Simulation summary

r²SCAN+D3(BJ)-ATM gives a neutral Ga vacancy in YGa2AlN4 (Pmm2) (32-atom cell) a M_tot per cell of 3 μ_B and a maximum local spin moment of 0.650 μ_B.

r²SCAN+rVV10 predicts that Mn substituting for Ga (next to 4 N) in Ga3N2As (P63mc) (1 in 24) (remark: doubtful: the moment doesn't fit the electron count, so bands are partly filled on this k-mesh) has a M_tot per cell of 4.762 μ_B and a maximum local spin moment of 4.120 μ_B.

DFT (r2SCAN) gives Se substituting for I (site 2 of 4) in CdI3 (C2) (1 in 36) a M_tot per cell of 1 μ_B and a maximum local spin moment of 0.596 μ_B.

r²SCAN+rVV10 predicts that neutral interstitial Rb (Rb(i)) in MnRb2I6 (Fm-3m) (cell size N_atoms = 36) has a M_tot per cell of 13 μ_B and a maximum local spin moment of 3.850 μ_B.

DFT (r2SCAN) predicts that a Re-on-Cd substitution (Re(Cd)) in CdSe (Fm-3m) (site fraction 1/16) (remark: doubtful: the moment doesn't fit the electron count, so bands are partly filled on this k-mesh) has a M_tot per cell of 2.454 μ_B and a maximum local spin moment of 1.840 μ_B.

SOGGA predicts that a neutral Ga monovacancy (V(Ga)) in GaPbBO4 (Pnma) (cell size N_atoms = 28) has a M_tot per cell of 2.997 μ_B and a maximum local spin moment of 0.483 μ_B.

DFT (r2SCAN) predicts that a vanadium-on-Zn substitution in cubic ZnTe (site fraction 1/16) has a M_tot per cell of 3 μ_B and a maximum local spin moment of 2.669 μ_B.

rev-vdW-DF2 gives a S-on-Br substitution (S(Br)) in AcHBrI (R3m) (site fraction 1/7) a M_tot per cell of 0.999 μ_B and a maximum local spin moment of 0.336 μ_B.

PBEsol+SOC predicts that a Si-on-S substitution (Si(S)) in cubic ZnS (site fraction 1/16) has a M_tot per cell of 1.997 μ_B, a maximum local spin moment of 0.337 μ_B and a maximum on-site orbital magnetic moment (absolute value) of 0.002 μ_B.

HSE06+D3(BJ) predicts that an In-on-W substitution (In(W)) in Mo3WSe7Te (P3m1) (site fraction 1/4) (remark: doubtful: the moment doesn't fit the electron count, so bands are partly filled on this k-mesh) has a M_tot per cell of 1.5 μ_B and a maximum local spin moment of 0.193 μ_B.

PBEsol+U predicts that a neutral Ba monovacancy (V(Ba)) in monoclinic CuBa2Si2O7 (cell size N_atoms = 24) has a M_tot per cell of 0.000 μ_B and a maximum local spin moment of 0.010 μ_B.

DFT (r2SCAN) predicts that Ge substituting for B in BaBOF3 (P21/c) (1 in 8) (remark: doubtful: the cell isn't fully relaxed) has a M_tot per cell of 1 μ_B and a maximum local spin moment of 0.168 μ_B.

DFT (PBEsol) predicts that a W-on-Gd substitution (W(Gd)) in M'-TaGdO4 (site fraction 1/4) has a M_tot per cell of 24 μ_B and a maximum local spin moment of 6.783 μ_B.

r²SCAN+rVV10 gives a Co-on-Cu substitution (Co(Cu)) in CuC2N3 (Cmcm) (site fraction 1/8) a M_tot per cell of 2 μ_B and a maximum local spin moment of 1.689 μ_B.

HSE12s predicts that an O-on-N substitution (O(N)) in Co8N (Fm-3m) (site fraction 1/4) has a M_tot per cell of 62.66 μ_B and a maximum local spin moment of 2.354 μ_B.

DFT (r2SCAN) gives a Co-on-Mg substitution (Co(Mg)) in rock salt MgO (site fraction 1/27) a M_tot per cell of 3 μ_B and a maximum local spin moment of 2.608 μ_B.